Simulation summary

| Formula | Symmetry | Case | Functional | Result |
|---|---|---|---|---|
| Al₂BAs₃ | I4̄m2 | - | PET-OMAD-S+D3(BJ) (machine-learned potential) | average κL at 300 K 38.16 W/(m K); 300 K lattice thermal conductivity (LTC) transverse to the c axis 44.88 W/(m K); isotropic average of the lattice thermal conductivity tensor at 300 K in the absence of isotopic disorder 38.56 W/(m K) |
| Y₂CF₂ | P3̄m1 | - | PET-MAD-S 1.6 (machine-learned potential) | average κL at 300 K 7.033 W/(m K); 300 K lattice thermal conductivity (LTC) transverse to the c axis 8.191 W/(m K); lattice contribution to the c-axis thermal conductivity at 300 K 4.716 W/(m K); isotropic average of the lattice thermal conductivity tensor at 300 K in the absence of isotopic disorder 7.036 W/(m K) |
| InAl₃Sb₄ | Amm2 | - | PET-OMat-S (machine-learned potential) | average κL at 300 K 15.06 W/(m K); isotropic average of the lattice thermal conductivity tensor at 300 K in the absence of isotopic disorder 15.23 W/(m K) |
| Mg2ZnO3 | Immm | +3.6% shear strain between [010] and [100] | PET-MAD-S 1.6 (machine-learned potential) | average κL at 300 K 14.04 W/(m K); isotropic average of the lattice thermal conductivity tensor at 300 K in the absence of isotopic disorder 14.38 W/(m K) |